Calculated properties

Na<sub>2</sub>TlInCl<sub>4</sub> (P2/m) by MACE-MPA-0 (machine-learned potential) -> volume 29 Å³ per atom
MoVSe<sub>4</sub> (P-6m2) by DFT-LDA (remark: doubtful) -> formation energy -0.7 eV per atom
BeCd3S2Te2 (R3m) by HSEsol -> computed smallest direct gap 0.926 eV, hole mass (harmonic mean over directions) 0.311 m_e
yttrium fluoroselenide (Pnma) by MS0 (remark: doubtful: it includes the strain energy of another functional's geometry) -> formation energy -3.0 eV per atom